Calculations on a free-standing (100) film of 6 cation layers cut from antipolar orthorhombic (Pbca) Hf0.5Zr0.5O2 (indexed on a 10.0 × 5.2 × 5.1 Å cell, Hf and Zr in alternate planes, with 3 H2O taken up on each face per 27 Å² cell) with r2SCAN+rVV10 (remark: this method missed its lab check) yield an E_surf (mean of both faces, relative to the crystal and free H2O at 0 K) of -0.50 J/m² and an average adsorption energy E_ads per H₂O molecule, referenced to the clean slab (negative if favourable) of -1.510 eV. Calculations on an unsupported (100) nanosheet comprising 2 cationic layers of orthorhombic Pca21-ZrO₂ (polar axis along c, 2 H₂O adsorbed on each surface per 26 Å² cell) with PBEsol on r2SCAN+rVV10 geometries (remark: the same calculation in r2SCAN+rVV10 missed its lab check) yield an E_surf (mean of both faces, relative to the crystal and free H2O at 0 K) of -0.19 J/m². Calculations on a freestanding HfO₂ membrane with (110) faces and 6 cation layers, derived from the tetragonal P42/nmc polymorph (indices based on a 3.6 × 3.6 × 5.2 Å unit cell, bare surfaces, symmetry preserved) with r2SCAN on r2SCAN+rVV10 geometries (remark: not checked against measurements; keeps its phase only while its symmetry is held) yield an E_surf (mean of both faces) of 2.00 J/m², an excess energy over the monoclinic bulk crystal (space group P21/c) of 688.5 meV per cation and an absolute value of the vacuum-level discontinuity across the film of 0.00 eV.